* KAuO₂ (No. 47): r2SCAN+rVV10 shear modulus 28.1 GPa, Young's modulus 73.3 GPa
* Mn₃NiZnB₄ (No. 44): r²SCAN shear modulus 132 GPa, Young's modulus 322 GPa
* CrB-type VB (No. 63): GGA-PBE shear modulus 234 GPa, Young's modulus 545 GPa
* TiCr2AlC2 (P63/mmc): r²SCAN shear modulus 135 GPa, Young's modulus 318 GPa; vs experiment: shear modulus = 133 GPa (ceramic), Young's modulus = 315 GPa (ceramic)
* V₂O(PO₄) (No. 70): GGA-PBE shear modulus 77 GPa, Young's modulus 200 GPa
* V₂Ga₅Al (No. 123): r²SCAN shear modulus 95.5 GPa, Young's modulus 231 GPa
* FeBe₄Al (No. 216): r²SCAN shear modulus 151 GPa, Young's modulus 332 GPa
* BiMg₂O₂(PO₄) (No. 63): r2SCAN+rVV10 shear modulus 50 GPa, Young's modulus 128 GPa